DFT results

[PBEsol0] Br4P3SbZn4 (space group Cm), same cell size and shape as Zn4SbP3I4: computed Eg = 1.30 eV
[PBEsol] RbZnAuTe2 (space group Cmme), +1.2% biaxial strain in the (010) plane: V/N = 32.6 Å^3/atom
[r2SCAN+rVV10] NbSe4W (space group Cm): mass per unit volume = 7.694 g/cc, mean NN distance = 2.546 angstrom, unit-cell parameter a = 13.01 angstrom, cell length b = 3.390 angstrom, length of lattice vector c = 5.870 angstrom, lattice parameter β (conventional cell) = 98.79 °
[r2SCAN+rVV10] Y2AsSb (space group P4/mmm): DOS within ~0.2 eV of EF = 0.083 states/eV per atom
[PBEsol+DMFT] CoMn2O4S2 (space group Cm), [010] axis strained uniaxially by -1.6%: highest long-lived on-site d-electron moment in the paramagnetic (PM) phase = 3.025 Bohr magnetons, maximum equal-time d-shell moment = 3.241 Bohr magnetons
[r2SCAN] Ag3AuZn (space group C2/c): DOS within ~0.2 eV of EF = 0.281 states/eV per atom
[r2SCAN] Se6Ti2W (space group P-31m): mass per unit volume = 6.408 g/cc, mean NN distance = 2.530 angstrom, unit-cell parameter a = 6.329 angstrom, length of lattice vector c = 5.629 angstrom, average Se-site bond length (3 nearest neighbors) = 2.540 angstrom
[HSE06] Cl8F4K3Na (space group I4/mmm): mass per unit volume = 2.154 g/cc, mean NN distance = 2.262 angstrom, unit-cell parameter a = 7.386 angstrom, length of lattice vector c = 14.13 angstrom, average Na-site bond length (4 nearest neighbors) = 2.428 angstrom
[r2SCAN+rVV10] HgMgSe2 (space group Pmmn): reflectivity R(λ = 589 nm) = 38.50 %, RI at 193 nm = 1.927, absorption index k at 193 nm = 1.610
[r2SCAN] Ge7Sn (space group P-4m2): unit-cell parameter a = 4.090 angstrom, length of lattice vector c = 11.61 angstrom, mass per unit volume = 5.363 g/cc, mean NN distance = 2.492 angstrom
[RPA@r2SCAN] CdHfN2 (space group P3m1): ΔEf = -0.87 eV atom⁻¹
[r2SCAN] NbMnAs (space group P-62m) (remark: not the ground state): magnetization M = 1.15 μB/atom
[HSE06+D3(BJ)] S8Ta2TiV (space group P2/m): magnetization M = 0.16 μB/atom
[r2SCAN+D3(BJ)] HfZr2S3Se3 (space group Cm), +0.8% biaxial strain in the (001) plane: V/N = 24.2 Å^3/atom
[PET-MAD-S 1.6 (machine-learned potential)] AgCu2Sc4Zn (space group R-3m) (remark: without LO-TO splitting): highest Γ-point phonon frequency = 225 1/cm
[rVV10] C8H8BrNO2 (space group P21): conduction-band effective mass = 4.18 m₀